Simulation summary

r2SCAN+U+rVV10 gives FeSn2(BO3)2 (C2/m, no. 12) a Fe-site V_zz of 14.3 ×10²¹ V/m², an asymmetry parameter of the electric field gradient at Fe of 0.93, a Sn-site V_zz of -25.7 ×10²¹ V/m², an asymmetry parameter of the electric field gradient at Sn of 0.18, a B-site V_zz of 2.72 ×10²¹ V/m² and an asymmetry parameter of the electric field gradient at B of 0.01. DFT-r2SCAN predicts that ordered LaSn0.25Si0.75 (Cm, no. 8) has a Sn-site V_zz of -16.1 ×10²¹ V/m² and an asymmetry parameter of the electric field gradient at Sn of 0.61. DFT-r2SCAN gives Sr2NdBiO6 (P2_1/c, no. 14) a Sr-site V_zz of -5.52 ×10²¹ V/m², an asymmetry parameter of the electric field gradient at Sr of 0.27, a Sr NQCC (absolute value) of 40.7 MHz, a highest Sr NQR frequency of 6.75 MHz, a Bi-site V_zz of 4.26 ×10²¹ V/m² and an asymmetry parameter of the electric field gradient at Bi of 0.78. r2SCAN+rVV10 gives ordered Ba2.5Sr0.5Bi2 (C2/m, no. 12) a Sr-site V_zz of 6.56 ×10²¹ V/m², an asymmetry parameter of the electric field gradient at Sr of 0.58, a Sr NQCC (absolute value) of 48.4 MHz and a highest Sr NQR frequency of 7.84 MHz. DFT-r2SCAN gives AgNiCo4S8 (F-43m) a Co-site V_zz of -1.56 ×10²¹ V/m², an asymmetry parameter of the electric field gradient at Co of 0.01, a Co NQCC (absolute value) of 15.9 MHz and a highest Co NQR frequency of 3.40 MHz. DFT-r2SCAN gives V5CrGa2 (I4/mmm, no. 139) a Cr-site V_zz of 4.49 ×10²¹ V/m², an asymmetry parameter of the electric field gradient at Cr of 0.00, a Cr NQCC (absolute value) of 16.3 MHz, a highest Cr NQR frequency of 8.14 MHz, a Ga-site V_zz of -4.12 ×10²¹ V/m² and an asymmetry parameter of the electric field gradient at Ga of 0.00. DFT-r2SCAN gives Sr3WO6 (P2_1/c, no. 14) a W-site V_zz of 4.74 ×10²¹ V/m² and an asymmetry parameter of the electric field gradient at W of 0.75. DFT-r2SCAN predicts that Sr3Bi9Ta7SiO36 (P1, no. 1) has a Si-site V_zz of -4.67 ×10²¹ V/m² and an asymmetry parameter of the electric field gradient at Si of 0.21. DFT-r2SCAN predicts that CuGa2Se4 (I-42m, no. 121) has a Cu-site V_zz of 0.72 ×10²¹ V/m², an asymmetry parameter of the electric field gradient at Cu of 0.00, a Cu NQCC (absolute value) of 3.82 MHz, a highest Cu NQR frequency of 1.91 MHz, a Ga-site V_zz of -0.72 ×10²¹ V/m² and an asymmetry parameter of the electric field gradient at Ga of 0.00. DFT-r2SCAN gives MgPd8Au2 (C2/m, no. 12) a Mg-site V_zz of 0.11 ×10²¹ V/m², an asymmetry parameter of the electric field gradient at Mg of 0.10, a Mg NQCC (absolute value) of 0.537 MHz and a highest Mg NQR frequency of 0.161 MHz. DFT-r2SCAN predicts that Sc3RuIn3Si2 (P-62m, no. 189) has a Si-site V_zz of -2.02 ×10²¹ V/m² and an asymmetry parameter of the electric field gradient at Si of 0.00. DFT-r2SCAN predicts that YScAl2 (P4/mmm, no. 123) has an Al-site V_zz of 0.36 ×10²¹ V/m², an asymmetry parameter of the electric field gradient at Al of 0.69, an Al NQCC (absolute value) of 1.28 MHz and a highest Al NQR frequency of 0.356 MHz.